DFT results

## MoPt9Zn2 (P4/mmm)
r²SCAN + SOC results
magnetocrystalline anisotropy K: 0.16 MJ/m³
E_MAE: 0.18 meV per magnetic atom

## MgMnAu2 (P4/mmm, no. 123)
r²SCAN + SOC results
magnetocrystalline anisotropy K: -1.63 MJ/m³
E_MAE: -0.69 meV per magnetic atom

## V2CrPd8 (C2/m, no. 12)
r²SCAN + SOC results
magnetocrystalline anisotropy K: 0.67 MJ/m³
E_MAE: 0.23 meV per magnetic atom

## CoAuAl2 (P4/mmm)
r²SCAN + SOC results
magnetocrystalline anisotropy K: -0.089 MJ/m³

## orthorhombic MnNiGe (Pnma, no. 62)
r²SCAN + SOC results
magnetocrystalline anisotropy K: 0.0031 MJ/m³
E_MAE: 0.0008 meV per magnetic atom

## Hf5TaFe4 (P4/mmm)
r²SCAN + SOC results
magnetocrystalline anisotropy K: 0.0088 MJ/m³
E_MAE: 0.0023 meV per magnetic atom

## FeCo3 (P21/m)
r²SCAN + SOC results
magnetocrystalline anisotropy K: 0.060 MJ/m³
E_MAE: 0.0042 meV per magnetic atom

## Ni3PdPt3 (R-3, no. 148)
r²SCAN + SOC results
magnetocrystalline anisotropy K: -0.53 MJ/m³
E_MAE: -0.10 meV per magnetic atom

## Nb2Fe3Rh (P63/mmc, no. 194)
r²SCAN + SOC results
magnetocrystalline anisotropy K: -0.92 MJ/m³
E_MAE: -0.16 meV per magnetic atom

## Zr5TaFe4 (P4/mmm, no. 123)
r²SCAN + SOC results
magnetocrystalline anisotropy K: 0.84 MJ/m³
E_MAE: 0.22 meV per magnetic atom

## Hf3Zr3MnSb2 (P-62m, no. 189)
r²SCAN + SOC results
magnetocrystalline anisotropy K: 0.96 MJ/m³
E_MAE: 1.2 meV per magnetic atom

## Sc5MnIr6 (Immm, no. 71)
r²SCAN + SOC results
magnetocrystalline anisotropy K: 0.17 MJ/m³
E_MAE: 0.21 meV per magnetic atom
μ₀H_K: 1.6 T
κ (magnetic hardness): 1.68

## LaCo2Si (Cmcm, no. 63)
r²SCAN + SOC results
magnetocrystalline anisotropy K: 0.71 MJ/m³
E_MAE: 0.15 meV per magnetic atom

## K2NiMnS4 (Fddd, no. 70)
r²SCAN + SOC results
magnetocrystalline anisotropy K: 0.082 MJ/m³
E_MAE: 0.050 meV per magnetic atom

## CaMgCo2Ge2 (P-3m1, no. 164)
r²SCAN + SOC results
magnetocrystalline anisotropy K: 0.056 MJ/m³
E_MAE: 0.018 meV per magnetic atom

## TaNbMnFe (F-43m, no. 216)
r²SCAN + SOC results
magnetocrystalline anisotropy K: 1.87 MJ/m³
E_MAE: 0.67 meV per magnetic atom